DFT results

monoclinic Nb$_{2}$ZrO$_{7}$ (Cm, No. 8) by r2SCAN -> heat of formation -3.10 eV/atom
ScSi3 (Pmma) by r2SCAN -> heat of formation -0.41 eV/atom
tetragonal Pd$_{4}$S (tetrapalladium sulfide) (P$\bar{4}$2$_{1}$c, No. 114) by r2SCAN -> heat of formation -0.22 eV/atom [experimental value: formation enthalpy -0.143 eV/atom (298 K)]
rhombohedral Y$_{6}$B (R$\bar{3}$m, No. 166) by r2SCAN -> heat of formation 0.02 eV/atom
monoclinic Au$_{6}$AgBa$_{2}$ (C2, No. 5) by r2SCAN -> heat of formation -0.56 eV/atom
orthorhombic Ta$_{3}$LiK$_{2}$O$_{9}$ (Cmmm, No. 65) by r2SCAN -> heat of formation -2.89 eV/atom
monoclinic IrNi$_{2}$O$_{5}$ (C2/c, No. 15) by r²SCAN+U -> heat of formation -1.01 eV/atom
tetragonal Cr$_{2}$ScSi$_{2}$ (I4/mmm, No. 139) by r2SCAN -> heat of formation -0.47 eV/atom
orthorhombic GaCuFe (Cmcm, No. 63) by r2SCAN -> heat of formation -0.04 eV/atom
trigonal Sn$_{2}$TlV$_{9}$ (P$\bar{3}$c1, No. 165) by r2SCAN -> heat of formation -0.04 eV/atom
Na2Ba5Sr10Si32 (P1) by r2SCAN -> heat of formation -0.37 eV/atom
monoclinic RuCaSb$_{2}$Te$_{6}$ (P2/m, No. 10) by r2SCAN -> heat of formation -0.52 eV/atom